Computed values

formula  case  functional  remark  result
TiI3 + SiH3I abstraction channel of the gas-phase TiI4 + SiH3 reaction  -  CCSD(T)//ωB97X-D3(BJ)  the same calculation in ωB97M-V missed its lab check on transition metals' reaction enthalpies  Δ$_{r}$H(298 K) -60.5 kJ mol⁻¹
gas-phase reaction BH2I → BH2 + I  -  rev-vdW-DF2//PBE0-D3(BJ)  not checked against measurements  Δ$_{r}$H(298 K) 360.1 kJ mol⁻¹
gas-phase reaction Al(CH3CH(CH2)CH3)2Cl → Al(CH3CH(CH2)CH3)(CH3)Cl + CH3CHCH2  -  CCSD(T)//PBE0-D3(BJ)  not checked against measurements  Δ$_{r}$H(298 K) 77.7 kJ mol⁻¹
gas-phase reaction Sc(NEtMe)3 + NH3 → Sc(NH2)(NEtMe)2 + HNEtMe  -  ωB97M-V//PBE0-D3(BJ)  not checked against measurements  ΔH$_{rxn}$ at 298 K -1.0 kJ mol⁻¹; reaction Gibbs energy, Δ$_{r}$G, at T = 298 K and p = 1 bar -14 kJ mol⁻¹; reaction Gibbs energy, Δ$_{r}$G, at T = 500 K and p = 1 bar -24 kJ mol⁻¹; reaction Gibbs energy, Δ$_{r}$G, at T = 700 K and p = 1 bar -35 kJ mol⁻¹
gas-phase oxidative addition Rh(C2H4)Cp + H2 → RhH2(C2H4)Cp  -  PBE0-D3(BJ)//ωB97X-D3(BJ)  the same calculation in ωB97M-V missed its lab check on transition metals' reaction enthalpies  Δ$_{r}$H(298 K) -115.9 kJ mol⁻¹
gas-phase reaction Sn(iBu)Cl3 → SnHCl3 + Me2C=CH2  -  ωB97M-V//PBE0-D3(BJ)  not checked against measurements  ΔH$_{rxn}$ at 298 K 116.9 kJ mol⁻¹; reaction Gibbs energy, Δ$_{r}$G, at T = 298 K and p = 1 bar 69 kJ mol⁻¹; reaction Gibbs energy, Δ$_{r}$G, at T = 500 K and p = 1 bar 33 kJ mol⁻¹; reaction Gibbs energy, Δ$_{r}$G, at T = 700 K and p = 1 bar -3 kJ mol⁻¹
gas-phase reaction CH3C(O)OH + SiH(NH2)3 → H2 + Si(NH2)3(OC(O)(CH3))  second reactant: a molecular model of a hydride on nitride; surface modeled: silicon nitride  r²SCAN-D4//ωB97X-D3(BJ)  not checked against measurements  Δ$_{r}$H(298 K) -114.0 kJ mol⁻¹
the gas-phase reaction RuCp2 → RuCp + Cp  -  r²SCAN+rVV10//PBE0-D3(BJ)  not checked against measurements  Δ$_{r}$H(298 K) 582.9 kJ mol⁻¹
gas-phase reaction Si(CH3)3(NHSi(CH3)3) + Si(NH2)(OSiH3)3 → Si(CH3)3(NHSi(OSiH3)3) + Si(CH3)3(NH2)  second reactant: a molecular model of an amino group on oxide; surface modeled: silicon oxynitride  ωB97M-V//ωB97X-D3(BJ)  not checked against measurements  Δ$_{r}$H(298 K) -6.0 kJ mol⁻¹; Δ$_{r}$G(100 °C, 1 bar) -2.6 kJ mol⁻¹; Δ$_{r}$G(200 °C, 1 bar) -1.5 kJ mol⁻¹; Δ$_{r}$G(300 °C, 1 bar) -0.4 kJ mol⁻¹; Δ$_{r}$G(400 °C, 1 bar) 0.7 kJ mol⁻¹
gas-phase reaction Zr(NHtBu)(OMe)3 → Zr(NH2)(OMe)3 + Me2C=CH2  -  r²SCAN-D4//PBE0-D3(BJ)  not checked against measurements  ΔH$_{rxn}$ at 298 K 69.8 kJ mol⁻¹
gas-phase reaction PH2Cl → PH + HCl  -  CCSD(T)//PBE0-D3(BJ)  not checked against measurements  ΔH$_{rxn}$ at 298 K 207.8 kJ mol⁻¹
ZrF$_{4}$ + HCOOH → Zr(HCOO)F$_{3}$ + HF (gas-phase protonolysis)  -  r²SCAN-D4//ωB97X-D3(BJ)  the same calculation in ωB97M-V missed its lab check on transition metals' reaction enthalpies  Δ$_{r}$H(298 K) 18.3 kJ mol⁻¹